First-principles data

| compound | space group | system | method | remark | result |
|---|---|---|---|---|---|
| the reaction CH3CH* → CH3C* + H* on Mo(321) | - | - | RPBE//rev-vdW-DF2 | - | transition-state energy relative to the adsorbed reactant 0.41 eV |
| bond scission of adsorbed OC(O)CFO that gives CFC(O)O* and O* on copper (111) | - | - | rev-vdW-DF2 | - | C-O separation at the saddle point for the dissociating bond 2.42 Å; magnitude of the TS imaginary frequency with the slab atoms held fixed 38 cm⁻¹; total net Bader charge of the adsorbed species in the TS geometry -1.62 e; ZPE correction to the forward barrier -0.09 eV |
| Sc(C$_{2}$H$_{4}$)Br$_{2}$* fragmentation step giving ScBr$_{2}$* + C$_{2}$H$_{4}$* on an Al$_{3}$Sc(111) slab with an Al/Sc mixed termination | - | - | optB88-vdW//rev-vdW-DF2 | the same calculation in rev-vdW-DF2 missed its lab check | transition-state energy relative to the adsorbed reactant 0.46 eV |
| Mo_i in amorphous ZrB$_{2}$ | - | geometry-optimized from the largest cavities, site average | DFT-r2SCAN | a learned potential made the glass | electrons lost by Mo at its resting site (Bader analysis) 0.30 e; Bader volume of Mo at its equilibrium site 15.8 Å^3; local moment on the Mo atom at its resting site 0.0 μ_B; nearest-neighbour distance from Mo at its equilibrium position 2.15 Å |
| alpha-quartz SiO$_{2}$ | P3$_{2}$21, #154 | $\mathrm{Al_{Si}}$-$\mathrm{F_{O}}$ associate, charge -1, spin 1/2, about C1 symmetry, nucleus: O with 1 Si at 1.58 Å and 1 Al at 1.73 Å, 3.31 Å from the atom with the most spin | DFT-HSE06 | this charge is never the stable one | local p-channel spin population (PAW-sphere projection) 0.012 electrons |
| SiHF3 adsorbed on Rh(111) | - | - | rev-vdW-DF2 | some starts fell apart, so it may be short-lived | F-Si bond length of the adsorbed species 1.59 Å; Si-H bond length of the adsorbed species 1.47 Å |
| V_O in a-InGaZnO$_{4}$ (cooling rate 270 K/ps) | - | model 8 (168 atoms/cell) | HISS + transition-state theory with r²SCAN prefactors | a learned potential made the glass; not checked against measurements; corrected for the glass's own relaxation | activation energy of the defect's diffusivity at charge +2, 100 to 400 °C 1.27 eV; log₁₀(D₀ / cm² s⁻¹) for charge state +2, 100–400 °C -2.0 |
| cubic Ir | Fm-3m, #225 | freestanding (100) thin film (t = 1.73 nm), 9 monolayers, 300 K, transport along [011] | RPBE on rescaled r²SCAN geometries | not checked against measurements | ballistic conductance per unit width at E − E$_{F}$ = -0.2 eV 35.9 G₀/nm; ballistic conductance per unit width at E − E$_{F}$ = -0.1 eV 34.2 G₀/nm; ballistic conductance per unit width at E − E$_{F}$ = +0.1 eV 38.2 G₀/nm; ballistic conductance per unit width at E − E$_{F}$ = +0.2 eV 39.0 G₀/nm |